DFT results

Formula	Space group	Case	Theory	Result
(10-10)-oriented AlPtU surface	No. 189	terminated by U over Pt	DFT-r2SCAN	Δz of surface U (positive away from the slab center) -0.15 Å
(100)-oriented GaSO4F surface	No. 2	terminated by half a plane of O over S, half a plane of O and O	DFT-r2SCAN	Δz of surface O (positive away from the slab center) 0.06 Å
(100)-oriented NiHfGe surface	No. 62	terminated by Hf over Ni	DFT-r2SCAN	Δz of surface Hf (positive away from the slab center) -0.35 Å
(10-10)-oriented Al3Zr2C4 surface	No. 194	terminated by Al2C (out of Al4C4) over AlC2 (out of Zr2AlC2), 2 Zr (out of Zr2AlC2), Al2C3 (out of Al4C4) and Zr2AlC2	DFT-r2SCAN	Δz of surface Al (positive away from the slab center) -0.25 Å; Δz of surface C (positive away from the slab center) -0.04 Å
(100)-oriented PdHf surface	No. 221	terminated by half a plane of Pd over Hf	DFT-r2SCAN	Δz of surface Pd (positive away from the slab center) -0.22 Å
(001)-oriented Al4MgO7 surface	No. 15	terminated by O over 2 O	DFT-r2SCAN	Δz of surface O (positive away from the slab center) -0.05 Å
(10-1)-oriented TiBa2Se4 surface	No. 11	terminated by Ba over Se	r²SCAN+rVV10	Δz of surface Ba (positive away from the slab center) -0.18 Å
VOF3	P21/c	(010) surface, ending in O over F and F	r²SCAN+rVV10	Δz of surface O (positive away from the slab center) 0.07 Å
(10-1)-oriented C6H12Ga4O18P6 surface	No. 2	terminated by half a plane of O over half a plane of H, half a plane of H, half a plane of O and CO	r²SCAN+rVV10	Δz of surface O (positive away from the slab center) 0.01 Å
(001)-oriented CoBaN3 surface	No. 12	terminated by N over N and Ba	DFT-r2SCAN	Δz of surface N (positive away from the slab center) 0.01 Å
Hf3NbC2N2	R-3m	(10-11) surface, ending in half a plane of Nb over N	DFT-r2SCAN	Δz of surface Nb (positive away from the slab center) -0.28 Å
URhGa5	P4/mmm	(112) surface, ending in 2 Ga over URhGa	DFT-r2SCAN	Δz of surface Ga (positive away from the slab center) 0.02 Å
(012)-oriented V6O13 surface	No. 69	terminated by VO over O and VO	DFT-r2SCAN	Δz of surface V (positive away from the slab center) -0.15 Å; Δz of surface O (positive away from the slab center) 0.11 Å
(110)-oriented Sc5SiO5 surface	No. 12	terminated by half a plane of Sc over O	DFT-r2SCAN	Δz of surface Sc (positive away from the slab center) -0.16 Å
Ba2H3I	P-3m1	(10-11) surface, ending in half a plane of H over H and Ba2I	DFT-r2SCAN	Δz of surface H (positive away from the slab center) -0.63 Å
AgAsS	Pnma	(100) surface, ending in Ag over S	DFT-r2SCAN	Δz of surface Ag (positive away from the slab center) -0.47 Å
(110)-oriented GaPdZnO4 surface	No. 12	terminated by half a plane of Pd over Zn	DFT-r2SCAN	Δz of surface Pd (positive away from the slab center) 0.28 Å
SrCaZnIn	F-43m	(100) surface, ending in half a plane of SrCa over ZnIn	DFT-r2SCAN	Δz of surface Sr (positive away from the slab center) -0.45 Å; Δz of surface Ca (positive away from the slab center) -0.07 Å
(001)-oriented Y2GeO5 surface	No. 15	terminated by Y over O	DFT-r2SCAN	Δz of surface Y (positive away from the slab center) -0.43 Å
beta-ZrSi	Cmcm	(001) surface, ending in ZrSi over ZrSi	DFT-r2SCAN	Δz of surface Zr (positive away from the slab center) -0.14 Å; Δz of surface Si (positive away from the slab center) 0.07 Å
(1-13)-oriented CrFeF5 surface	No. 2	terminated by F over FeCrF3	r²SCAN+U	Δz of surface F (positive away from the slab center) 0.15 Å
TlEuMo2O8	P4/nnc	(100) surface, ending in 2 O over 2 O and TlEuMo2	DFT-r2SCAN	Δz of surface O (positive away from the slab center) 0.01 Å
NaTmS2	R-3m	(0001) surface, ending in half a plane of Na over S	DFT-r2SCAN	Δz of surface Na (positive away from the slab center) -0.42 Å
(102)-oriented Al2ScY surface	No. 123	terminated by Al over YSc	DFT-r2SCAN	Δz of surface Al (positive away from the slab center) -0.12 Å